Simulation summary

Task: estimate the r²SCAN result for an O atom (bonded to 2 Ga and 1 Zn; to 2 Ga and 2 Zn without the defect; 3.70 Å from the defect) at an O vacancy (charge 0; the missing O was bonded to 1 In, 1 Ga and 2 Zn; nearest metals Zn at 1.5 Å, Ga at 2.0 Å, Zn at 2.3 Å, In at 2.9 Å and Ga at 3.3 Å) in amorphous InGaZnO4 (remark: such values missed their lab check; a learned potential made the glass).
Answer: electric quadrupole coupling constant C_Q of the O-17 nucleus 2.48 MHz and η_Q 0.80